Simulation summary

crystal & symmetry & system & theory & remark & top zone-centre optical mode [cm⁻¹] \\
\hline
monoclinic ordered Sn$_{0.5}$Si$_{0.5}$SSe & C2, no. 5 & - & PET-OMat-S (machine-learned potential) & without LO-TO splitting & 505 \\
triclinic F$_2$NbS$_2$ & P$\bar{1}$, no. 2 & - & r²SCAN+D3(BJ) & without LO-TO splitting & 595 \\
tetragonal ordered W$_{0.375}$Mo$_{0.625}$ & P4/mmm, no. 123 & using the W$_3$Cr$_5$ cell parameters & DFT-PBEsol & without LO-TO splitting & 321 \\
orthorhombic Mn$_3$Sn$_2$Ti$_6$Tl & Cmmm, no. 65 & - & PET-OMat-S (machine-learned potential) & without LO-TO splitting & 288 \\
tetragonal GaPdRh$_2$ & I4/mmm, no. 139 & - & DFT-PBEsol & without LO-TO splitting & 236 \\
half-Heusler GePtTi & F$\bar{4}$3m, no. 216 & at p = 6 GPa & DFT-PBEsol & without LO-TO splitting & 265 \\
tetragonal Ba$_2$LaNbO$_6$ & I4/m, no. 87 & [100] axis strained by +1.6%, remaining dimensions unchanged & DFT-r2SCAN & without LO-TO splitting & 758 \\
rhombohedral Al$_2$GaLuO$_6$ & R3m, no. 160 & - & DFT-r2SCAN & without LO-TO splitting & 733 \\